Relaxed structures from a DFT study of Si on W's site at the ⟨100⟩ edge dislocation in W (Im-3m)

They can include metastable forms and reference structures, such as a clean host or a free molecule. Learned potentials proposed many of the starting structures, and made any amorphous part.

The defect in the dipole's cell (SiW587), relaxed in PBEsol with the first 374 atoms held:
588
Lattice="33.445 0 0 0.0809 31.2054 2.2307 0 0 8.9226" pbc="T T T"
W 2.45 0.112 2.232
W 5.795 0.27 2.232
W 12.425 0.322 2.232
W 9.115 0.389 2.233
W 0.664 2.185 2.232
W 3.999 2.333 2.232
W 14.274 2.309 2.232
W 7.396 2.539 2.232
W 10.779 2.627 2.232
W 19.402 4.161 2.232
W 29.096 4.163 2.231
W 16.137 4.323 2.232
W 32.348 4.284 2.231
W 2.171 4.414 2.232
W 12.809 4.541 2.233
W 5.481 4.56 2.232
W 8.957 4.834 2.232
W 21.084 6.326 2.231
W 24.266 6.288 2.231
W 27.449 6.329 2.231
W 17.896 6.437 2.232
W 30.641 6.422 2.231
W 0.392 6.541 2.232
W 14.69 6.59 2.232
W 3.595 6.667 2.232
W 11.393 6.681 2.233
W 6.807 6.814 2.232
W 22.718 8.534 2.231
W 25.854 8.534 2.232
W 19.59 8.608 2.232
W 28.993 8.598 2.231
W 16.487 8.743 2.232
W 32.126 8.707 2.232
W 1.792 8.837 2.232
W 13.454 8.913 2.232
W 4.85 8.987 2.232
W 7.802 9.185 2.233
W 10.563 9.183 2.232
W 21.205 10.814 2.231
W 24.3 10.77 2.231
W 27.401 10.803 2.231
W 18.135 10.932 2.232
W 30.495 10.9 2.231
W 0.12 11.032 2.232
W 15.109 11.109 2.232
W 3.159 11.185 2.232
W 12.132 11.34 2.232
W 6.156 11.366 2.233
W 9.147 11.52 2.232
W 22.769 13.034 2.231
W 25.846 13.027 2.231
W 19.71 13.134 2.232
W 28.918 13.105 2.231
W 31.969 13.237 2.232
W 16.683 13.304 2.232
W 1.557 13.392 2.232
W 13.679 13.516 2.232
W 4.576 13.559 2.232
W 7.603 13.698 2.233
W 10.657 13.694 2.232
W 30.408 15.446 2.232
W 18.22 15.505 2.232
W 33.437 15.603 2.232
W 15.21 15.702 2.232
W 3.022 15.76 2.233
W 6.063 15.893 2.233
W 9.124 15.944 2.233
W 12.184 15.875 2.233
W 1.46 17.969 2.232
W 4.512 18.101 2.233
W 13.72 18.072 2.232
W 7.584 18.179 2.233
W 10.661 18.172 2.233
W 2.935 20.306 2.233
W 6.028 20.403 2.233
W 9.13 20.437 2.233
W 12.224 20.392 2.233
W 4.436 22.608 2.233
W 7.576 22.673 2.232
W 10.712 22.672 2.233
W 2.789 24.784 2.233
W 5.981 24.877 2.233
W 9.164 24.918 2.233
W 12.345 24.88 2.233
W 4.334 27.044 2.233
W 7.571 27.131 2.233
W 10.794 27.138 2.233
W 2.628 29.161 2.232
W 5.926 29.295 2.233
W 12.462 29.318 2.232
W 9.198 29.371 2.233
W 0.782 0.036 4.463
W 4.119 0.189 4.463
W 14.101 0.205 4.463
W 7.46 0.346 4.463
W 10.766 0.388 4.463
W 32.454 2.115 4.462
W 15.971 2.182 4.463
W 2.324 2.257 4.463
W 5.684 2.424 4.463
W 12.457 2.529 4.462
W 9.075 2.605 4.463
W 21.022 4.102 4.462
W 27.475 4.113 4.462
W 17.77 4.238 4.462
W 30.719 4.221 4.462
W 0.532 4.348 4.462
W 14.488 4.428 4.463
W 3.808 4.481 4.462
W 7.179 4.674 4.463
W 10.594 4.912 4.462
W 22.674 6.297 4.462
W 25.855 6.3 4.462
W 19.489 6.374 4.462
W 29.042 6.37 4.462
W 16.29 6.512 4.463
W 32.237 6.48 4.462
W 1.988 6.603 4.462
W 5.187 6.731 4.463
W 13.061 6.655 4.463
W 8.479 6.904 4.462
W 24.284 8.525 4.462
W 21.151 8.563 4.462
W 27.423 8.559 4.462
W 30.56 8.65 4.462
W 18.032 8.67 4.462
W 0.24 8.77 4.463
W 14.951 8.826 4.463
W 3.329 8.908 4.463
W 11.968 9.009 4.462
W 6.335 9.067 4.464
W 9.197 9.36 4.463
W 22.75 10.782 4.462
W 25.85 10.777 4.462
W 28.95 10.845 4.462
W 19.666 10.865 4.462
W 16.614 11.014 4.463
W 32.033 10.962 4.462
W 1.644 11.107 4.463
W 13.614 11.212 4.463
W 4.661 11.273 4.463
W 7.637 11.475 4.463
W 10.658 11.481 4.463
W 24.307 13.019 4.462
W 21.236 13.073 4.462
W 27.384 13.057 4.462
W 18.192 13.211 4.462
W 30.446 13.166 4.462
W 0.043 13.313 4.463
W 15.179 13.408 4.463
W 3.068 13.475 4.463
W 6.085 13.639 4.463
W 12.176 13.619 4.463
W 9.13 13.722 4.463
W 31.923 15.524 4.463
W 16.715 15.603 4.463
W 1.507 15.683 4.463
W 4.54 15.831 4.463
W 13.7 15.797 4.463
W 7.59 15.933 4.464
W 10.656 15.926 4.463
W 33.387 17.894 4.463
W 2.984 18.04 4.463
W 15.238 17.995 4.463
W 12.194 18.133 4.463
W 6.046 18.15 4.464
W 9.123 18.187 4.464
W 1.396 20.244 4.463
W 13.764 20.341 4.463
W 4.48 20.361 4.463
W 7.579 20.429 4.463
W 10.68 20.424 4.464
W 2.869 22.557 4.463
W 6.007 22.647 4.463
W 12.279 22.643 4.463
W 9.146 22.681 4.463
W 4.387 24.836 4.464
W 7.574 24.906 4.463
W 10.756 24.91 4.463
W 2.711 26.986 4.463
W 5.955 27.093 4.463
W 9.185 27.148 4.463
W 12.408 27.104 4.463
W 4.28 29.231 4.463
W 14.113 29.237 4.463
W 7.566 29.345 4.463
W 10.829 29.363 4.463
W 2.45 0.112 6.693
W 5.795 0.27 6.694
W 12.425 0.322 6.694
W 9.115 0.389 6.694
W 0.664 2.185 6.693
W 3.999 2.333 6.693
W 14.274 2.309 6.694
W 7.396 2.539 6.694
W 10.779 2.627 6.694
W 19.402 4.161 6.693
W 29.096 4.163 6.693
W 16.137 4.323 6.693
W 32.348 4.284 6.693
W 2.171 4.414 6.693
W 12.809 4.541 6.694
W 5.481 4.56 6.694
W 8.957 4.834 6.694
W 21.084 6.326 6.693
W 24.266 6.288 6.693
W 27.449 6.329 6.693
W 17.896 6.437 6.693
W 30.641 6.422 6.693
W 0.392 6.541 6.693
W 14.69 6.59 6.693
W 3.595 6.667 6.693
W 11.393 6.681 6.694
W 6.807 6.814 6.693
W 22.718 8.534 6.693
W 25.854 8.534 6.693
W 19.59 8.608 6.693
W 28.993 8.598 6.693
W 16.487 8.743 6.693
W 32.126 8.707 6.693
W 1.792 8.837 6.693
W 13.454 8.913 6.693
W 4.85 8.987 6.694
W 7.802 9.185 6.694
W 10.563 9.183 6.694
W 21.205 10.814 6.693
W 24.3 10.77 6.692
W 27.401 10.803 6.693
W 18.135 10.932 6.693
W 30.495 10.9 6.693
W 0.12 11.032 6.693
W 15.109 11.109 6.693
W 3.159 11.185 6.693
W 12.132 11.34 6.693
W 6.156 11.366 6.694
W 9.147 11.52 6.694
W 22.769 13.034 6.693
W 25.846 13.027 6.693
W 19.71 13.134 6.693
W 28.918 13.105 6.693
W 31.969 13.237 6.693
W 16.683 13.304 6.693
W 1.557 13.392 6.693
W 13.679 13.516 6.694
W 4.576 13.559 6.694
W 7.603 13.698 6.694
W 10.657 13.694 6.694
W 30.408 15.446 6.693
W 18.22 15.505 6.693
W 33.437 15.603 6.694
W 15.21 15.702 6.693
W 3.022 15.76 6.694
W 6.063 15.893 6.694
W 9.124 15.944 6.694
W 12.184 15.875 6.694
W 1.46 17.969 6.694
W 4.512 18.101 6.694
W 13.72 18.072 6.694
W 7.584 18.179 6.694
W 10.661 18.172 6.694
W 2.935 20.306 6.694
W 6.028 20.403 6.694
W 9.13 20.437 6.694
W 12.224 20.392 6.694
W 4.436 22.608 6.694
W 7.576 22.673 6.694
W 10.712 22.672 6.694
W 2.789 24.784 6.694
W 5.981 24.877 6.694
W 9.164 24.918 6.694
W 12.345 24.88 6.694
W 4.334 27.044 6.694
W 7.571 27.131 6.694
W 10.794 27.138 6.694
W 2.628 29.161 6.694
W 5.926 29.295 6.694
W 12.462 29.318 6.694
W 9.198 29.371 6.694
W 0.782 0.036 8.924
W 4.119 0.189 8.924
W 14.101 0.205 8.925
W 7.46 0.346 8.925
W 10.766 0.388 8.925
W 32.454 2.115 8.924
W 15.971 2.182 8.924
W 2.324 2.257 8.924
W 5.684 2.424 8.925
W 12.457 2.529 8.924
W 9.075 2.605 8.925
W 21.022 4.102 8.924
W 27.475 4.113 8.924
W 17.77 4.238 8.924
W 30.719 4.221 8.924
W 0.532 4.348 8.924
W 14.488 4.428 8.925
W 3.808 4.481 8.924
W 7.179 4.674 8.924
W 10.594 4.912 8.924
W 22.674 6.297 8.924
W 25.855 6.3 8.924
W 19.489 6.374 8.924
W 29.042 6.37 8.923
W 16.29 6.512 8.924
W 32.237 6.48 8.924
W 1.988 6.603 8.924
W 5.187 6.731 8.925
W 13.061 6.655 8.925
W 8.479 6.904 8.924
W 24.284 8.525 8.924
W 21.151 8.563 8.924
W 27.423 8.559 8.924
W 30.56 8.65 8.924
W 18.032 8.67 8.924
W 0.24 8.77 8.924
W 14.951 8.826 8.924
W 3.329 8.908 8.924
W 11.968 9.009 8.924
W 6.335 9.067 8.925
W 9.196 9.36 8.925
W 22.75 10.782 8.924
W 25.85 10.777 8.924
W 28.95 10.845 8.924
W 19.666 10.865 8.924
W 16.614 11.014 8.925
W 32.033 10.962 8.924
W 1.644 11.107 8.925
W 13.614 11.212 8.924
W 4.661 11.273 8.925
W 7.637 11.475 8.925
W 10.658 11.481 8.925
W 24.307 13.019 8.924
W 21.236 13.073 8.924
W 27.384 13.057 8.924
W 18.192 13.211 8.924
W 30.446 13.166 8.924
W 0.043 13.313 8.925
W 15.179 13.408 8.924
W 3.068 13.475 8.924
W 6.085 13.639 8.925
W 12.176 13.619 8.925
W 9.13 13.722 8.925
W 31.923 15.524 8.924
W 16.715 15.603 8.924
W 1.507 15.683 8.924
W 4.54 15.831 8.924
W 13.7 15.797 8.924
W 7.59 15.933 8.924
W 10.656 15.926 8.924
W 33.387 17.894 8.923
W 2.984 18.04 8.924
W 15.238 17.995 8.924
W 12.194 18.133 8.924
W 6.046 18.15 8.924
W 9.123 18.187 8.924
W 1.396 20.244 8.924
W 13.764 20.341 8.924
W 4.48 20.361 8.924
W 7.579 20.429 8.924
W 10.68 20.424 8.924
W 2.869 22.557 8.924
W 6.007 22.647 8.924
W 12.279 22.643 8.924
W 9.146 22.681 8.924
W 4.387 24.836 8.924
W 7.574 24.906 8.924
W 10.756 24.91 8.924
W 2.711 26.986 8.924
W 5.955 27.093 8.924
W 9.185 27.148 8.924
W 12.408 27.104 8.924
W 4.28 29.231 8.924
W 14.113 29.237 8.924
W 7.566 29.345 8.924
W 10.829 29.363 8.924
W 15.822 0.061 2.232
W 24.236 1.842 2.231
W 20.966 1.903 2.232
W 27.504 1.905 2.231
W 30.798 2.04 2.232
W 17.652 2.071 2.232
W 22.638 4.072 2.232
W 25.862 4.076 2.232
W 21.248 15.333 2.229
W 24.307 15.262 2.23
W 27.367 15.314 2.229
W 22.778 17.517 2.228
W 25.828 17.51 2.229
W 28.855 17.644 2.229
W 19.755 17.688 2.23
W 31.874 17.813 2.232
W 16.748 17.902 2.231
W 24.293 19.697 2.22
W 27.283 19.829 2.232
W 21.304 19.852 2.226
W 30.275 20.017 2.23
W 18.324 20.092 2.231
W 33.31 20.175 2.232
W 15.295 20.275 2.232
W 22.883 21.978 2.222
W 25.664 21.985 2.249
W 28.588 22.218 2.232
W 19.988 22.281 2.232
W 31.638 22.369 2.233
W 1.303 22.501 2.233
W 16.948 22.461 2.232
W 13.842 22.599 2.233
W 22.032 24.431 2.225
W 26.583 24.385 2.194
W 29.83 24.536 2.232
W 18.75 24.611 2.232
W 33.033 24.667 2.234
W 15.542 24.77 2.232
W 24.31 26.377 2.229
W 20.675 26.64 2.242
W 27.923 26.619 2.228
W 31.246 26.789 2.232
W 1.078 26.923 2.232
W 17.316 26.88 2.232
W 14.034 27.045 2.232
W 22.622 28.633 2.241
W 25.993 28.64 2.224
W 19.18 28.897 2.234
W 29.409 28.858 2.232
W 32.756 29.019 2.232
W 15.78 29.134 2.233
W 24.31 30.828 2.233
W 20.993 30.917 2.234
W 27.621 30.919 2.23
W 17.608 31.143 2.232
W 30.969 31.088 2.232
W 22.603 1.855 4.463
W 25.867 1.857 4.462
W 19.312 1.978 4.46
W 29.147 1.969 4.462
W 24.249 4.062 4.462
W 22.774 15.281 4.462
W 25.84 15.272 4.462
W 19.73 15.408 4.462
W 28.89 15.372 4.462
W 24.303 17.486 4.461
W 21.256 17.581 4.461
W 27.348 17.56 4.461
W 30.364 17.729 4.462
W 18.252 17.796 4.462
W 22.784 19.711 4.461
W 25.796 19.717 4.461
W 28.772 19.928 4.462
W 19.823 19.982 4.462
W 31.787 20.1 4.462
W 16.817 20.19 4.462
W 24.236 21.86 4.461
W 27.093 22.12 4.461
W 21.47 22.155 4.462
W 30.094 22.298 4.462
W 18.484 22.372 4.462
W 33.186 22.438 4.463
W 15.401 22.537 4.463
W 24.913 24.33 4.463
W 20.387 24.513 4.462
W 28.183 24.468 4.462
W 31.424 24.603 4.463
W 1.187 24.728 4.463
W 17.153 24.693 4.463
W 13.944 24.834 4.463
W 22.674 26.389 4.463
W 26.204 26.537 4.462
W 29.591 26.713 4.462
W 18.985 26.77 4.462
W 32.888 26.858 4.463
W 15.672 26.967 4.463
W 24.319 28.603 4.462
W 20.939 28.725 4.463
W 27.722 28.766 4.463
W 31.089 28.941 4.462
W 17.473 29.02 4.463
W 0.97 29.091 4.463
W 22.656 30.847 4.462
W 25.963 30.851 4.462
W 19.317 31.018 4.462
W 29.298 31.006 4.462
W 32.64 31.166 4.462
W 15.821 0.061 6.694
W 24.236 1.842 6.693
W 20.965 1.904 6.693
W 27.504 1.905 6.693
W 30.797 2.039 6.693
W 17.651 2.073 6.693
W 22.638 4.073 6.693
W 25.862 4.075 6.693
W 21.248 15.334 6.695
W 24.307 15.262 6.693
W 27.367 15.314 6.695
W 22.778 17.517 6.695
W 25.828 17.509 6.694
W 28.855 17.644 6.694
W 19.754 17.688 6.694
W 31.874 17.814 6.693
W 16.748 17.902 6.693
W 24.294 19.697 6.701
W 27.282 19.829 6.691
W 21.303 19.851 6.697
W 30.275 20.017 6.693
W 18.324 20.092 6.693
W 33.31 20.175 6.692
W 15.295 20.275 6.693
W 22.882 21.976 6.7
W 25.664 21.986 6.672
W 28.588 22.217 6.692
W 19.988 22.28 6.692
W 31.638 22.369 6.692
W 1.303 22.501 6.693
W 16.948 22.461 6.693
W 13.842 22.599 6.693
W 22.034 24.43 6.698
W 26.583 24.386 6.729
W 29.83 24.536 6.692
W 18.75 24.61 6.694
W 33.033 24.667 6.691
W 15.542 24.77 6.693
W 24.312 26.377 6.696
W 20.675 26.64 6.682
W 27.924 26.619 6.696
W 31.247 26.789 6.693
W 1.078 26.923 6.693
W 17.316 26.88 6.693
W 14.034 27.045 6.694
W 22.622 28.633 6.684
W 25.993 28.64 6.7
W 19.179 28.897 6.691
W 29.41 28.858 6.693
W 32.756 29.018 6.693
W 15.78 29.134 6.693
W 24.31 30.828 6.691
W 20.993 30.918 6.69
W 27.621 30.919 6.695
W 17.608 31.143 6.692
W 30.969 31.088 6.693
W 22.603 1.855 8.923
W 25.867 1.858 8.923
W 19.312 1.979 8.925
W 29.146 1.969 8.924
W 24.249 4.061 8.923
W 22.775 15.285 8.923
W 25.839 15.277 8.923
W 19.732 15.411 8.923
W 28.89 15.374 8.923
W 24.303 17.496 8.922
W 21.265 17.601 8.923
W 27.341 17.576 8.923
W 30.362 17.73 8.923
W 18.253 17.797 8.923
W 22.814 19.78 8.923
W 25.776 19.769 8.922
W 28.77 19.932 8.923
W 19.823 19.986 8.923
W 31.787 20.099 8.923
W 16.817 20.191 8.924
W 27.108 22.114 8.922
W 21.478 22.151 8.923
W 24.296 22.19 8.921
W 30.109 22.291 8.923
W 18.481 22.371 8.923
W 33.191 22.438 8.924
W 15.4 22.538 8.924
W 20.363 24.508 8.923
W 28.25 24.456 8.923
W 31.434 24.6 8.924
W 1.19 24.728 8.924
W 17.152 24.694 8.924
Si 24.293 24.689 8.925
W 13.944 24.835 8.924
W 22.444 26.503 8.924
W 26.188 26.475 8.924
W 29.599 26.718 8.924
W 18.993 26.775 8.924
W 32.888 26.857 8.924
W 15.674 26.968 8.924
W 24.304 28.614 8.924
W 20.9 28.762 8.923
W 27.707 28.75 8.923
W 31.089 28.944 8.924
W 17.474 29.021 8.924
W 0.971 29.09 8.924
W 22.656 30.847 8.923
W 25.961 30.849 8.924
W 19.308 31.027 8.924
W 29.294 31.003 8.924
W 32.64 31.166 8.924
